When the (010) surface of Mn$_2$TiS$_4$ (space group C2/m, No. 12) (d$_{slab}$ = 6.6 Å) is calculated with r²SCAN (remark: doubtful), the electron affinity χ is 4.84 eV.
We ran r2SCAN+rVV10 on the (100) surface of Na$_2$CrO$_4$ (space group I$\bar{4}$2m, No. 121) (d$_{slab}$ = 11.0 Å) and found that its electron affinity χ is 3.80 eV.
We ran HSE06 on the (110) surface of CaV$_3$O$_8$ (space group C2/m, No. 12) (d$_{slab}$ = 4.7 Å) and found that its electron affinity χ is 5.05 eV.
When selenium replacing tellurium in a sheet of WTe$_2$ (7.14% Se doping) is calculated with HISS+SOC (remark: doubtful), the electron affinity χ is 3.59 eV.
When the (001) surface of BiAlTe$_3$ (space group P2$_1$/m, No. 11) (d$_{slab}$ = 21.4 Å) is calculated with LDA, the electron affinity χ is 4.31 eV.
When a sheet of BSe (space group R3m, No. 160) (thickness of 4 layers) is calculated with PBEsol+D3(BJ), the electron affinity χ is 2.76 eV.
When the (11$\bar{2}$0) surface of SrHgO$_2$ (space group R$\bar{3}$m, No. 166) (d$_{slab}$ = 11.5 Å) is calculated with BLYP, the electron affinity χ is 2.15 eV.
We ran HSE12 on the (11$\bar{2}$0) surface of LiNbO3-type LiReO$_3$ (d$_{slab}$ = 5.1 Å) (remark: doubtful) and found that its electron affinity χ is 4.06 eV.